First-principles data

Within PBE, a (10-10)-oriented FePd surface [R-3m, No. 166] (thickness t = 5.5 Å) is found to have a DOS within ~0.2 eV of E_F of 0.933 states/eV per atom, a spin polarization near the Fermi level of -63.00 % and a max. atomic spin moment m_s of 3.042 Bohr magnetons.
a (010)-oriented PdSn surface [Pnma, No. 62] (thickness t = 7.9 Å) was studied in LDA, where its DOS within ~0.2 eV of E_F equals 0.422 states/eV per atom.
Within LDA, a two-dimensional structure of NbSe2 [P63/mmc, No. 194] (5 monolayers) is found to have a DOS within ~0.2 eV of E_F of 0.877 states/eV per atom.
The (11-20) surface of NiAl [R-3m] (4.1 Å film) was studied in r²SCAN, where its DOS within ~0.2 eV of E_F equals 0.830 states/eV per atom.
Within r²SCAN, the (100) surface of LaPd2Ge2 [I4/mmm] (6.6 Å film) is found to have a DOS within ~0.2 eV of E_F of 0.843 states/eV per atom.
a (100)-oriented T′-La2CuO4 surface (thickness t = 6.0 Å) was studied in PBE (remark: doubtful), where its DOS within ~0.2 eV of E_F equals 0.217 states/eV per atom.
Within LDA, a (100) surface slab of MnP (approximately 8 Å thick, with As on the outermost P sites) (remark: doubtful) is found to have a DOS within ~0.2 eV of E_F of 0.931 states/eV per atom, a spin polarization near the Fermi level of -4.03 % and a max. atomic spin moment m_s of 1.103 Bohr magnetons.
Within PBE, a (110) surface slab of In (approximately 13 Å thick, with W on the outermost In sites) is found to have a DOS within ~0.2 eV of E_F of 1.130 states/eV per atom.
a (0001)-oriented Cu3Sn surface [P63/mmc, No. 194] (thickness t = 4.3 Å) was studied in vdW-DF-cx, where its DOS within ~0.2 eV of E_F equals 0.491 states/eV per atom.
The (11-20) surface of Li2Zn [R3m] (10.0 Å film) was studied in PBEsol, where its DOS within ~0.2 eV of E_F equals 0.389 states/eV per atom.
a (010)-oriented NbTiO4 surface [Cmmm, No. 65] (thickness t = 13.6 Å) was studied in r²SCAN, where its DOS within ~0.2 eV of E_F equals 0.544 states/eV per atom.
Within PBE, a sheet of Mn2P2As3Cl3 [P31m] (1 layer) is found to have a DOS within ~0.2 eV of E_F of 0.285 states/eV per atom, a spin polarization near the Fermi level of 100 % and a max. atomic spin moment m_s of 3.754 Bohr magnetons.
a (110)-oriented rock-salt InTe surface (thickness t = 4.4 Å) was studied in revPBE+D3(BJ) (remark: doubtful), where its DOS within ~0.2 eV of E_F equals 0.405 states/eV per atom.
a (100)-oriented CuSe2 surface [Pnnm, No. 58] (thickness t = 7.5 Å) was studied in r²SCAN+rVV10, where its DOS within ~0.2 eV of E_F equals 0.590 states/eV per atom.
Within LDA, a (100)-oriented NiCuAl surface [Imm2, No. 44] (thickness t = 5.5 Å) is found to have a DOS within ~0.2 eV of E_F of 0.560 states/eV per atom.
Pt2Mo-type VNi2 [Immm] was studied in PBEsol, where its DOS within ~0.2 eV of E_F equals 0.849 states/eV per atom and its average band velocity magnitude at E_F equals 3.505 10⁵ m/s.
Within PBEsol, the (10-10) surface of L11 NiCu [R-3m] (3.6 Å film) is found to have a DOS within ~0.2 eV of E_F of 1.341 states/eV per atom, a spin polarization near the Fermi level of -68.04 % and a max. atomic spin moment m_s of 0.586 Bohr magnetons.
Heusler Ni2MnSn was studied in PBEsol, where its DOS within ~0.2 eV of E_F equals 0.657 states/eV per atom, its average band velocity magnitude at E_F equals 4.358 10⁵ m/s, its spin polarization near the Fermi level equals -28.25 % and its max. atomic spin moment m_s equals 3.356 Bohr magnetons.
Within PBE, a (010)-oriented ScNiSi surface [Pnma, No. 62] (thickness t = 6.0 Å) is found to have a DOS within ~0.2 eV of E_F of 0.651 states/eV per atom.
A two-dimensional structure of Y2C2IBr [Cm, No. 8] (1L nanosheet) was studied in r²SCAN, where its DOS within ~0.2 eV of E_F equals 0.287 states/eV per atom.
Within PBEsol, a (110)-oriented Pd surface (thickness t = 12.3 Å) is found to have a DOS within ~0.2 eV of E_F of 2.258 states/eV per atom.
a (001)-oriented rock-salt InAs surface [Fm-3m, No. 225] (thickness t = 11.5 Å) was studied in PBE+D3(BJ), where its DOS within ~0.2 eV of E_F equals 0.531 states/eV per atom.
The (110) surface of LiTiO2 [P4/mmm] (10.5 Å film) was studied in PBE, where its DOS within ~0.2 eV of E_F equals 0.279 states/eV per atom.
a (001)-oriented K2NiF4-type Sr2MnO4 surface (thickness t = 12.5 Å) was studied in PBE (remark: not the ground state; doubtful), where its DOS within ~0.2 eV of E_F equals 0.080 states/eV per atom and its spin polarization near the Fermi level equals 99.86 %.